Computed values

Q: What does r²SCAN+D4 give for GaSb (+1% biaxial strain in the (001) plane)?
A: The volume is 28.8 Å³/atom.

Task: estimate the PBEsol result for cubic KTaO3 (+1.2% shear strain between [001] and [110]).
Answer: energy relative to the unstrained cell 0.567 meV/atom and shear stress 1.196 GPa

Task: estimate the PBEsol+DMFT result for NaTl2NbSe4 (I-42m).
Answer: largest lasting moment of a d shell in the paramagnet 0.000 μB and largest instantaneous moment of a d shell 1.671 μB

Q: What does PBEsol give for BaRuAs2 (R-3m)?
A: The lowest optical phonon at the zone centre (negative if imaginary) is 71.87 cm⁻¹, the resistivity from phonons at 300 K (in the basal plane) is 36.03 μΩ cm, the resistivity from phonons at 300 K (along c) is 185.2 μΩ cm, the electron-phonon coupling constant λ is 0.516 and the electrons' mean free path at 300 K is 4.513 nm.

Task: estimate the PBEsol result for Pt2AgGa2 (P-3m1).
Answer: lowest optical phonon at the zone centre (negative if imaginary) 70.39 cm⁻¹

Q: What does r²SCAN+D3(BJ) give for NaLi5O6 (Cm)?
A: The electron effective mass is 1.25 m_e.

Task: estimate the SCAN+rVV10 result for SrAg5 (P6/mmm) (+3% biaxial strain in the (11-20) plane).
Answer: density of states within about 0.2 eV of the Fermi level 0.366 states/eV per atom and mean in-plane stress, positive in tension 3.353 GPa

Task: estimate the PBEsol result for CaIr2O6 (P-31m) (remark: doubtful).
Answer: formation energy -1.32 eV/atom